Q: What does r2SCAN give for Pr5Ga3 in I4/mcm?
A: The plasma frequency is 2.12 eV, the rms Fermi velocity is 2.56 ×10⁵ m/s, the resistivity times mean free path is 30.9 ×10⁻¹⁶ Ω m², the lowest plasma frequency is 1.78 eV, the highest plasma frequency is 2.68 eV and the resistivity times mean free path along best axis is 21.8 ×10⁻¹⁶ Ω m².

Task: estimate the r2SCAN result for Sc5As3 in Pnma.
Answer: plasma frequency 1.33 eV, rms Fermi velocity 1.42 ×10⁵ m/s, resistivity times mean free path 42.5 ×10⁻¹⁶ Ω m², lowest plasma frequency 1.16 eV, highest plasma frequency 1.48 eV and resistivity times mean free path along best axis 36.2 ×10⁻¹⁶ Ω m²

Q: What does r2SCAN give for orthorhombic Ca₆AgAu₂ in Immm, orthorhombic?
A: The plasma frequency is 2.44 eV, the rms Fermi velocity is 3.21 ×10⁵ m/s, the resistivity times mean free path is 29.0 ×10⁻¹⁶ Ω m², the lowest plasma frequency is 2.23 eV, the highest plasma frequency is 2.62 eV and the resistivity times mean free path along best axis is 27.0 ×10⁻¹⁶ Ω m².

Q: What does r2SCAN give for YVB4 in Pbam?
A: The plasma frequency is 1.82 eV, the rms Fermi velocity is 2.76 ×10⁵ m/s, the resistivity times mean free path is 44.1 ×10⁻¹⁶ Ω m², the lowest plasma frequency is 1.41 eV, the highest plasma frequency is 2.24 eV and the resistivity times mean free path along best axis is 32.8 ×10⁻¹⁶ Ω m².

Task: estimate the r2SCAN+U result for monoclinic Ca₃CeTi₄O₁₂ in Pm, monoclinic.
Answer: plasma frequency 1.84 eV, rms Fermi velocity 3.11 ×10⁵ m/s, resistivity times mean free path 45.8 ×10⁻¹⁶ Ω m², lowest plasma frequency 1.68 eV, highest plasma frequency 1.93 eV and resistivity times mean free path along best axis 42.7 ×10⁻¹⁶ Ω m²

Q: What does r2SCAN give for orthorhombic Sr₂AuGe₃ in Fmmm, orthorhombic?
A: The plasma frequency is 1.93 eV, the rms Fermi velocity is 5.34 ×10⁵ m/s, the resistivity times mean free path is 72.7 ×10⁻¹⁶ Ω m², the lowest plasma frequency is 1.40 eV, the highest plasma frequency is 2.27 eV and the resistivity times mean free path along best axis is 55.6 ×10⁻¹⁶ Ω m².

Q: What does r2SCAN give for tetragonal TiNb₂Ir₉ in P4/mmm, tetragonal?
A: The plasma frequency is 5.25 eV, the rms Fermi velocity is 5.90 ×10⁵ m/s, the resistivity times mean free path is 11.7 ×10⁻¹⁶ Ω m², the lowest plasma frequency is 4.95 eV, the highest plasma frequency is 5.39 eV and the resistivity times mean free path along best axis is 11.0 ×10⁻¹⁶ Ω m².

Task: estimate the r2SCAN result for orthorhombic Zn₅Al₇ in Pmm2, orthorhombic.
Answer: plasma frequency 9.22 eV, rms Fermi velocity 12.5 ×10⁵ m/s, resistivity times mean free path 7.84 ×10⁻¹⁶ Ω m², lowest plasma frequency 8.66 eV, highest plasma frequency 9.69 eV and resistivity times mean free path along best axis 7.34 ×10⁻¹⁶ Ω m²

Q: What does r2SCAN give for hexagonal ZrPdCuAl in P6₃mc, hexagonal?
A: The plasma frequency is 3.39 eV, the rms Fermi velocity is 3.21 ×10⁵ m/s, the resistivity times mean free path is 15.8 ×10⁻¹⁶ Ω m², the lowest plasma frequency is 2.51 eV, the highest plasma frequency is 3.75 eV and the resistivity times mean free path along best axis is 13.7 ×10⁻¹⁶ Ω m².

Q: What does r2SCAN give for tetragonal Ba₂Au₄ZnSn₃ in P4̄m2, tetragonal?
A: The plasma frequency is 4.39 eV, the rms Fermi velocity is 6.80 ×10⁵ m/s, the resistivity times mean free path is 18.6 ×10⁻¹⁶ Ω m², the lowest plasma frequency is 3.65 eV, the highest plasma frequency is 4.72 eV and the resistivity times mean free path along best axis is 16.0 ×10⁻¹⁶ Ω m².

Q: What does r2SCAN give for rhombohedral Hf₂WCr₃ in R3̄m, rhombohedral?
A: The plasma frequency is 3.65 eV, the rms Fermi velocity is 4.35 ×10⁵ m/s, the resistivity times mean free path is 17.5 ×10⁻¹⁶ Ω m², the lowest plasma frequency is 3.55 eV, the highest plasma frequency is 3.84 eV and the resistivity times mean free path along best axis is 17.1 ×10⁻¹⁶ Ω m².

Task: estimate the r2SCAN result for Nb12InGa3 in Pmmm.
Answer: plasma frequency 3.17 eV, rms Fermi velocity 2.16 ×10⁵ m/s, resistivity times mean free path 11.8 ×10⁻¹⁶ Ω m², lowest plasma frequency 3.07 eV, highest plasma frequency 3.26 eV and resistivity times mean free path along best axis 11.3 ×10⁻¹⁶ Ω m²